DFT results

We ran hybrid DFT (HSE06) on an Al vacancy in AlCd2AgTe4 (#121) and found that its (+2/+3) charge transition level above the VBM is 0.02 eV, its (+2/+3) charge transition level below the CBM is 1.81 eV, its (-2/0) charge transition level above the VBM is 0.91 eV, its (-2/0) charge transition level below the CBM is 0.92 eV, its (-3/-2) charge transition level above the VBM is 1.23 eV and its (-3/-2) charge transition level below the CBM is 0.60 eV.
When interstitial Ga in Ca3Ga2N4 (C2/c) is calculated with r2SCAN with HSE06 band edges, the (-3/-2) charge transition level above the VBM is 2.49 eV and the (-3/-2) charge transition level below the CBM is 0.69 eV.
We ran DD-RSH-CAM on As vacancy in Ga8SbAs7 (F-43m) (site 24g at 0.0 0.25 0.25) (remark: further charges may be stable) and found that its (0/+1) charge transition level above the VBM is 1.02 eV and its (0/+1) charge transition level below the CBM is 0.00 eV.
We ran r2SCAN with HSE06 band edges on an O vacancy in Nb2Ba4O9 (#176) (12i site at (0.11, 0.36, 0.61)) (remark: further charges may be stable) and found that its (0/+2) charge transition level above the VBM is 3.60 eV, its (0/+2) charge transition level below the CBM is 1.56 eV, its (-1/0) charge transition level above the VBM is 4.43 eV and its (-1/0) charge transition level below the CBM is 0.73 eV.
When Si on the P site in cadmium tetraphosphide (CdP4) (#14) (at (0.4, 0.6, 0.1) on a 4e lattice site) is calculated with hybrid DFT (HSE06), the (-1/0) charge transition level above the VBM is 0.00 eV and the (-1/0) charge transition level below the CBM is 1.03 eV.
When F on the O site in heidornite (Na2Ca3B5O18S2H2Cl) (8f site, fractional coordinates 0.15, 0.14, 0.27) is calculated with hybrid DFT (HSE06), the (-1/+1) charge transition level above the VBM is 5.23 eV and the (-1/+1) charge transition level below the CBM is 2.28 eV.
We ran DD-RSH-CAM on P in an interstitial position in cubic gallium arsenide and found that its (-1/0) charge transition level above the VBM is 1.03 eV and its (-1/0) charge transition level below the CBM is 0.50 eV.
We ran DD-RSH-CAM on Sn on the Bi site in BiYSe3 (#11) and found that its (0/+1) charge transition level above the VBM is 0.95 eV, its (0/+1) charge transition level below the CBM is 1.10 eV, its (-1/0) charge transition level above the VBM is 0.98 eV and its (-1/0) charge transition level below the CBM is 1.08 eV.
We ran hybrid DFT (HSE06) on interstitial H in CdSiP2 (I-42d) and found that its (-1/+1) charge transition level above the VBM is 1.51 eV and its (-1/+1) charge transition level below the CBM is 0.50 eV.
We ran r2SCAN+rVV10 with HSE06 band edges on F on the Te site in ordered CdTe0.75S0.25 (#31) (2a site at (0, 0.16, 0.62)) and found that its (-1/+1) charge transition level above the VBM is 1.22 eV and its (-1/+1) charge transition level below the CBM is 0.42 eV.
When N on the O site in ZrCaSi2O7 (#5) (Wyckoff position 2b at (0, 0.23, 0.5)) is calculated with hybrid DFT (HSE06), the (0/+1) charge transition level above the VBM is 1.29 eV, the (0/+1) charge transition level below the CBM is 5.30 eV, the (-1/0) charge transition level above the VBM is 2.47 eV and the (-1/0) charge transition level below the CBM is 4.12 eV.
When F on the Se site in GeIrSe (#4) (2a site at (0.34, 0.26, 0.94)) is calculated with r2SCAN with HSE06 band edges, the (0/+1) charge transition level above the VBM is 0.55 eV, the (0/+1) charge transition level below the CBM is 0.80 eV, the (-1/0) charge transition level above the VBM is 0.66 eV and the (-1/0) charge transition level below the CBM is 0.69 eV.
When Fe on the Zn site in ordered Hg0.25Zn0.75Se (#31) (2a site at (0, 0.83, 0.49)) is calculated with r2SCAN+rVV10 with HSE06 band edges (remark: further charges may be stable), the (0/+1) charge transition level above the VBM is 0.71 eV and the (0/+1) charge transition level below the CBM is 0.98 eV.
When Li on the Zn site in double perovskite PtZnLa2O6 is calculated with r2SCAN with HSE06 band edges (remark: further charges may be stable), the (-1/0) charge transition level above the VBM is 0.43 eV and the (-1/0) charge transition level below the CBM is 2.91 eV.
When Cl on the O site in hexagonal zinc metatitanate is calculated with hybrid DFT (HSE06) (remark: further charges may be stable), the (0/+1) charge transition level above the VBM is 3.93 eV and the (0/+1) charge transition level below the CBM is 0.95 eV.
We ran DD-RSH-CAM on P vacancy in BeSiP2 (I-42d) and found that its (0/+1) charge transition level above the VBM is 1.13 eV, its (0/+1) charge transition level below the CBM is 0.81 eV, its (-1/0) charge transition level above the VBM is 1.78 eV and its (-1/0) charge transition level below the CBM is 0.16 eV.